DFT results

HSE06 gives GaIrSc(10-10) surface in P-62m (t_film = 12.1 Å) a work function φ of 3.44 eV.
PBEsol gives KMgCsTe2 in C2/m a bulk modulus K of 13 GPa.
HSE06 predicts that AuNi2Zr2(101) surface in P4/mbm (t_film = 10.4 Å) has a N(E) within ~0.2 eV of EF of 0.506 states/eV per atom.
PBEsol predicts that the (11-20) surface of Si4CGe3 in P3m1 (3.7 Å film) has a conduction band minimum below the vacuum level of 4.42 eV.
LDA predicts that a neutral Br vacancy in Rb4PbBr6 in R-3c (44-atom cell) has a M_tot per cell of 1 μ_B and a largest local magnetic moment (spin contribution) of 0.828 μ_B.
r2SCAN gives CaBa3Sr2N2Sb2 in Fmmm a Voigt–Reuss–Hill shear modulus of 35.08 GPa, a Young's modulus E in the Hill approximation of 84.01 GPa, a formation energy referenced to the P4/mmm phases of SrCa2NSb and SrBa2NSb of 20.01 meV per atom, a ν_VRH of 0.198, a longitudinal wave velocity of the polycrystalline aggregate of 4.316 km s⁻¹ and a transverse elastic wave velocity in the polycrystal of 2.650 km s⁻¹.
HSE06 predicts that WNbTa4(110) surface in P4/mmm (t_film = 4.6 Å) has a calculated energy band gap of 0.00 eV.
r2SCAN predicts that Ga on the Al site (Ga_Al) (site 1 of 3) in Al3NiPt2 in R3m (on 1 of 12 sublattice sites) has a unit-cell edge length a of 4.045 angstrom, a lattice parameter c of 20.92 angstrom, an average distance from the impurity site to the 4 nearest atoms of 2.529 angstrom and an atomic volume change ΔΩ/Ω0 of 0.113 %.
PET-OMAD-S (machine-learned potential) predicts that the (010) surface of ZrTi2WN2 in Amm2 (10.4 Å film) has a surface energy σ of 1.94 J/m².
vdW-DF3-opt1 predicts that the (10-11) surface of Cr2Mn in P-3m1 (9.9 Å film) has a N(E) within ~0.2 eV of EF of 1.335 states/eV per atom.
r2SCAN predicts that Hf on the Sc site (Hf_Sc) in BiScO4 in Cmmm (on 1 of 4 sublattice sites) (remark: doubtful) has a substitution energy E_sub of -1.26 eV.
PBEsol predicts that Ag4Sc5Si in P4/mmm has a N(E) within ~0.4 eV of EF of 1.026 states/eV per atom.
PBEsol gives a neutral interstitial B atom (B_i) in GaIrZr4 in I422 (simulation box of 24 atoms) a N(E) within ~0.4 eV of EF of 0.981 states/eV per atom.
r2SCAN gives a neutral Xe interstitial in CaScSb in P4/nmm (24-atom cell) a N(E) within ~0.4 eV of EF of 0.778 states/eV per atom.
rev-vdW-DF2 predicts that ZrNbAlC in P-3m1 has a N(E) within ~0.4 eV of EF of 0.388 states/eV per atom.
r2SCAN gives a neutral vacant Rh site (Va_Rh) in Rh4SrP3 in P4/mmm (simulation box of 32 atoms) an average outward displacement of the defect's nearest neighbors of -0.056 angstrom and a maximum host-atom displacement of 0.110 angstrom.
HSE06 gives Cd on the In site (Cd_In) (6-fold site) in In2Ba2O5 in Pmm2 (with 25% cadmium) a calculated HOMO-LUMO energy gap ΔEHL of 0.000 eV.
HSE06 predicts that PtGeTe(001) surface in P2_13 (t_film = 9.4 Å) has a calculated minimum direct band gap of 0.447 eV.
PBEsol gives Ir8Ti in I4/mmm a calculated energy band gap of 0.00 eV.
BEEF-vdW predicts that a neutral vacant Mo site (Va_Mo) in CoMn2Mo in Fm-3m (simulation box of 32 atoms) (remark: doubtful) has a N(E) within ~0.4 eV of EF of 0.725 states/eV per atom, a spin polarisation of the electronic states near the Fermi level of 21.98 %, a M_tot per cell of 41.79 μ_B and a largest local magnetic moment (spin contribution) of 2.473 μ_B.
LDA predicts that a (001) slab of CrW (approximately 12 Å thick, with Ta on the outermost W sites) has a N(E) within ~0.2 eV of EF of 1.224 states/eV per atom.
HSE06 predicts that Rb3InI4 in Cmmm has a unit-cell edge length a of 10.39 angstrom, a b lattice parameter of 14.69 angstrom and a lattice parameter c of 5.199 angstrom.
AM05 gives TiZrSrBaO6 in F-43m a calculated energy band gap of 2.42 eV.
GAM gives Pt3Mg4(0001) surface in R-3m (t_film = 7.1 Å) a surface energy σ of 0.70 J/m².